First-principles data

PBEsol ΔSCF on r²SCAN+rVV10 geometries gives a surface O atom (bonded to H and Hf, and to Ti of the adsorbate; accepting an H bond from O; 1.7 Å below the adsorbate-free surface's top heavy atom) beside the adsorbed product of the step O-H* + Ti(OiPr)4 → O-Ti(OiPr)3* + iPrOH on HfO2 (amorphous, 6.7 surface OH per nm²) (at a coverage of 0.84/nm²) (remark: its lab check passed, but had no case like this; one small patch, and a learned potential made the glass; the product may have lower forms) an O 1s core ionization energy (relative to the vacuum level of the surface with no adsorbate, calibrated using one experimental peak) of 536.25 eV and an O 1s core-level shift with respect to the substrate line of 1.74 eV. rev-vdW-DF2 gives adsorbed Ni(CH2CHCH) on Al-terminated NiAl(100) (remark: this method missed its lab check) a formation energy w.r.t. Ni(s) + CH4(g) + H2(g) of 1.63 eV. HSE06 hybrid DFT predicts that an O atom in an interstitial position near the boundary between orthorhombic Hf0.5Zr0.5O2(100) and amorphous SiO2 (within amorphous SiO2, 4.8 Å off interface 1, attached to 2 Si in charge state q = 0, to 2 Si in charge state q = -2) (remark: one site in one model; a metastable level; the defect moves or rebonds away from this site; its depth differs with its charge; this method missed its lab check) has an ε(0/-1) − E_VBM (orthorhombic Hf0.5Zr0.5O2) of 3.35 eV, a (0/-1) transition level below the conduction band minimum of orthorhombic Hf0.5Zr0.5O2 of 2.22 eV, a 0/-1 CTL referenced to the VBM of amorphous SiO2 of 3.95 eV, a separation between the amorphous SiO2 conduction-band edge and the 0/-1 trap level, EC − Et of 3.53 eV, an ε(-1/-2) − E_VBM (orthorhombic Hf0.5Zr0.5O2) of 3.08 eV and a (-1/-2) transition level below the conduction band minimum of orthorhombic Hf0.5Zr0.5O2 of 2.49 eV. r²SCAN+rVV10 gives one N2 molecule on free-standing graphene with a divacancy (chemisorbed) (remark: bonds of the sheet break open; one such state, which may not be the lowest) a perpendicular distance d of the centre of mass from the sheet's central plane of 0.00 Å, an in-plane c.m. offset from the middle of the defect of 0.00 Å, an acute angle between the molecule's axis and the sheet's normal of 90 degrees, a net Bader charge on the molecule of -1.83 e, a shortest contact distance d_min from N in the molecule to C in the sheet of 1.40 Å and a r_NN of the molecule of 1.452 Å. r²SCAN with HSE06 band edges gives Ag on Ga's site in Ga7AlAs8 [F-43m] (an ordered alloy, on the 24g site with 4 As neighbours at a mean 2.46 Å) (remark: spin-orbit coupling matters here, and is left out; less sure for a partly filled d or f shell) a (0/-) charge transition level above the VBM of 0.24 eV, a (0/-) charge transition level below the CBM of 1.24 eV, a (-/2-) charge transition level above the VBM of 0.67 eV and a (-/2-) charge transition level below the CBM of 0.82 eV. TASK on r²SCAN+rVV10 geometries gives HfS2 (P-3m1) with 1.04% of the S sites occupied by Br (3.1×10²⁰ cm⁻³) (bulk layered structure, periodically repeated neutral impurities, r2SCAN+rVV10 lattice of the pure host, spin-orbit coupling not included) (remark: not checked against measurements) a doping-induced energy shift of the bottom level of the split CB edge manifold of -0.068 eV, a Bloch spectral weight of the lowest-lying level of the split CB edge of 23 %, a doping-induced shift of the second-lowest level of the split conduction band edge of -0.021 eV, a spectral weight (split conduction band edge, 2nd-lowest level) of 58 %, a change in energy on doping of the third-lowest component of the split conduction band edge of 0.093 eV and a spectral weight of the third-lowest split conduction-band-edge level of 18 %. rev-vdW-DF2 predicts that an ordered monolayer of the thiol C18H38S (R-SH → RS* + ½ H2, R = octadecyl) on bare WC(0001), ending in W (grafting density 3.9 molecules/nm², 2 per simulation cell) (remark: this kind of calculation missed its lab check; such changes were mostly too negative) has a work function change upon coating of -2.18 eV. RPBE//r²SCAN+rVV10 predicts that the etch step (*N)2(*NH)Si(CF3) + HF(g) + H2O(g) → (*N)2SiF(CF3) + *NH2 + H2O(g) (HF breaking the Si-N back bond (to *NH), with H2O as the proton's relay) on β-Si3N4(0001) with 6.0 NH2 and 6.0 NH per nm² (1.50 nm² cell) (remark: r2SCAN+rVV10 missed its lab check on barriers; a lower path may exist; the path runs on past a lower adduct) has a transition-state energy relative to the separated reactants of 1.72 eV and a reverse energy barrier ΔE‡ relative to an intermediate of 1.24 eV.